DFT results

film of Os(0001) on Ti-terminated PbTiO3(100)
functional: r²SCAN+rVV10
remark: this method failed a lab check: a work of adhesion's change between two substrates
work of interfacial separation per unit area: 1.92 J m-2
work of adhesion Wad (at most 2γ_metal): 1.92 J m-2
contact angle (CA): 118 °